Computed values

optB88-vdW//r2SCAN+rVV10 run on pristine W(110), isopropoxodimethylaluminium adsorbed on a full inhibitor layer of bis(dimethylamino)dimethylsilane (bound by SiMe2(NMe2)2 → SiC4H12N* + C2H6N*; 1.3 per nm²), 1.48 nm² supercell (remark: not checked against measurements) finished: molecular adsorption energy (negative if bound) = -0.69 eV
r2SCAN+rVV10 run on pristine Ru(0001), tetrakis(ethylmethylamido)hafnium adsorbed on a full inhibitor layer of butylphosphonic acid (bound by BuPO3H2 → PC4H10O3* + ½ H2; 5.7 per nm²), less one molecule per cell,, 1.57 nm² supercell (remark: not checked against measurements; the reference layer relaxed to a lower form) finished: molecular adsorption energy (negative if bound) = -0.69 eV